B3Ir2Lu3Ni4 [#5]
functional: DFT (PBE)
density: 11.72 g cm⁻³
E_compound − E_competing phases: 6 meV per atom
cohesive energy E_c: 6.04 eV atom⁻¹
density of states at the Fermi energy: 0.34 per eV per atom

K4Ge2SiTe6 [P1]
functional: r2SCAN meta-GGA
density: 3.94 g cm⁻³
E_compound − E_competing phases: 21 meV per atom
cohesive energy E_c: 2.98 eV atom⁻¹

Mn2Ga2S5 [P-3m1]
functional: r2SCAN meta-GGA
density: 3.72 g cm⁻³
E_compound − E_competing phases: 25 meV per atom
cohesive energy E_c: 3.93 eV atom⁻¹
experiment: density 3.73 g/cm³ (trigonal)

BCSc [#187]
functional: r2SCAN meta-GGA
density: 4.20 g cm⁻³
cohesive energy E_c: 6.61 eV atom⁻¹
density of states at the Fermi energy: 0.094 per eV per atom

La2ScSi2 [#127]
functional: r2SCAN+rVV10
density: 4.96 g cm⁻³
E_compound − E_competing phases: 9 meV per atom
cohesive energy E_c: 5.22 eV atom⁻¹
density of states at the Fermi energy: 0.60 per eV per atom

BiF6Na [#148]
functional: r2SCAN+rVV10
density: 4.88 g cm⁻³
E_compound − E_competing phases: -69 meV per atom
cohesive energy E_c: 3.49 eV atom⁻¹

Lu(BF4)F2 [P-42m]
functional: r2SCAN meta-GGA
density: 4.53 g cm⁻³
E_compound − E_competing phases: 60 meV per atom
cohesive energy E_c: 5.63 eV atom⁻¹

AgBrCl [#2]
functional: DFT-LDA
density: 5.22 g cm⁻³
density of states at the Fermi energy: 0.61 per eV per atom

WMoS4 [Pmm2]
functional: r2SCAN+D4
density: 5.69 g cm⁻³
E_compound − E_competing phases: 19 meV per atom

BrTe2Tl2 [#71]
functional: r2SCAN+rVV10
density: 7.32 g cm⁻³
E_compound − E_competing phases: 29 meV per atom
cohesive energy E_c: 2.70 eV atom⁻¹
density of states at the Fermi energy: 0.18 per eV per atom

F6HfZn [#14]
functional: r2SCAN meta-GGA
density: 4.98 g cm⁻³
E_compound − E_competing phases: 11 meV per atom
cohesive energy E_c: 5.15 eV atom⁻¹

BaCu2Zn3 [P6/mmm]
functional: r2SCAN meta-GGA
density: 6.88 g cm⁻³
E_compound − E_competing phases: 87 meV per atom
cohesive energy E_c: 2.48 eV atom⁻¹
density of states at the Fermi energy: 0.53 per eV per atom